compound; symmetry; functional; result
strontium tin phosphide SrSn2P2; #164; r²SCAN+rVV10; "permittivity at 633 nm (ε1) 16; permittivity at 633 nm (ε2) 5.4"
Ca6AsP2Cl3; #12; r²SCAN+rVV10; "energy above hull 23 meV/atom; cohesive energy 4.24 eV/atom; density 2.63 g/cm³"
ZrH2Te; #160; r²SCAN shifted to the HSE06 gap; "calculated onset above band gap 0.47 eV; onset of direct absorption at 10 per μm 1.16 eV; direct absorption at 589 nm 41 per μm; efficiency of an ideal solar cell 0.5 μm thick by direct absorption 15.1 %"
Sc6Sb3AsSe2; C2/m; r2SCAN; "electrons per atom (filled shells, Sc 3d) 1.8; band centre from the Fermi level (filled shells, Sc 3d) -2.93 eV; electrons per atom (filled shells, Sb 5s) 1.6; band centre from the Fermi level (filled shells, Sb 5s) -9.88 eV; electrons per atom (filled shells, Sb 5p) 4.0; band centre from the Fermi level (filled shells, Sb 5p) -2.95 eV"
barium lead manganese selenide BaPb2MnSe4; #63; r²SCAN+rVV10; "mean Bader basin volume (Ba) 28.5 Å³; mean Bader basin volume (Pb) 25.5 Å³; mean Bader basin volume (Mn) 14.5 Å³; mean Bader basin volume (Se) 35.2 Å³"
K4Pu3SbTe8; R-3m; r²SCAN+rVV10; "sizes of spin moments (with spin-orbit coupling, Pu) 4.80 μB; net spin moment (with spin-orbit coupling) 14.59 μB per formula unit"
YNi4Zn2 intermetallic; #139; r2SCAN; "interband ε2 (0.5 eV) 64; interband ε2 (0.75 eV) 53; interband ε2 (1 eV) 46; interband ε2 (1.25 eV) 38; interband ε2 (1.5 eV) 31; interband ε2 (2 eV) 22"
PrSiBO5; #144; r2SCAN; energy of formation -3.2 eV/atom
Tl2TiBr2Cl4; C2/m; r²SCAN+rVV10; "quadrupole coupling size (Cl) 11.9 MHz; highest NQR line (Cl) 6.00 MHz"
Y6Cu5Zn intermetallic; #65; r2SCAN; "absorption of a small sphere in water (400 to 700 nm) 28 μm²/μm³; absorption of a small sphere in water (700 to 1350 nm) 7.2 μm²/μm³"
Nb3Co4B7; Cmcm; r2SCAN; mean interband ε2 from 800 to 2500 nm 45
titanium niobium tin carbide TiNbSnC; #186; r2SCAN; mean interband ε2 from 800 to 2500 nm 33